Compound	Symmetry	Method	Result
cesium superoxide	No. 12	DFT (r2SCAN)	magnetisation 0.17 T
Y6BS5	No. 12	DFT (r2SCAN)	shear modulus 61.4 GPa; Young's modulus 151 GPa; Poisson ratio 0.23; density 4.63 g/cm³; hydrostatic bulk modulus 92.1 GPa; universal anisotropy index 0.59
Zr3RhPt2ZnIn2	No. 38	DFT (r2SCAN)	elastic constant (C11) 136 GPa; elastic constant (C12) 131 GPa; elastic constant (C13) 134 GPa; elastic constant (C22) 220 GPa; elastic constant (C23) 119 GPa; elastic constant (C33) 226 GPa
LaAuSn2	No. 71	DFT (r2SCAN)	wavelength (dip in reflectance) 520 nm; reflectance (dip in reflectance) 52 %